First-principles data

We ran r2SCAN+rVV10 on KTlGe2H6 (Pm) and found that its directionally averaged hole effective mass (harmonic mean) is 1.110 m₀.
When SeOH2 (Pca21) is calculated with rev-vdW-DF2 (remark: doubtful), the directionally averaged hole effective mass (harmonic mean) is 3.544 m₀.
We ran rev-vdW-DF2 on AuNCO (Cmcm) (at 8 GPa) (remark: doubtful) and found that its directionally averaged hole effective mass (harmonic mean) is 0.167 m₀.
We ran revTPSS on CaBiAsO6 (P312) and found that its directionally averaged hole effective mass (harmonic mean) is 4.054 m₀.
We ran optB88-vdW on InSeBr (P3m1) (remark: doubtful) and found that its directionally averaged hole effective mass (harmonic mean) is 0.505 m₀.
When CsRb3P2I10 (Pmm2) is calculated with PBEsol+D3, the directionally averaged hole effective mass (harmonic mean) is 1.803 m₀.
We ran DFT-r2SCAN on RbSeO2F (P21/m) (remark: doubtful) and found that its directionally averaged hole effective mass (harmonic mean) is 3.953 m₀.
We ran BLYP+D3(BJ) on Ba4Zn2PNAs2 (Pm) (biaxial ε_∥ = -1.5%, (001) plane) and found that its directionally averaged hole effective mass (harmonic mean) is 0.273 m₀.
We ran DFT-r2SCAN on Ag2Mo2O7 (P-1) (biaxial ε_∥ = -1%, (100) plane) (remark: doubtful) and found that its directionally averaged hole effective mass (harmonic mean) is 1.938 m₀.
We ran DFT-PBEsol on Ca10N4SeS3 (P1) (remark: doubtful) and found that its directionally averaged hole effective mass (harmonic mean) is 1.592 m₀.
When a freestanding sheet of ordered In0.75Ga0.25Te (uniaxial ε = -0.75% along the shortest lattice translation) is calculated with DFT-r2SCAN, the directionally averaged hole effective mass (harmonic mean) is 2.780 m₀, the E_strain is 0.365 meV per atom and the 2D uniaxial stress σ (positive in tension) is -0.374 N/m.
We ran DFT-PBEsol on LaYSi2O7 (C2/c) (C2 chemical order, 33% hetero-pairs) (remark: doubtful) and found that its directionally averaged hole effective mass (harmonic mean) is 2.014 m₀.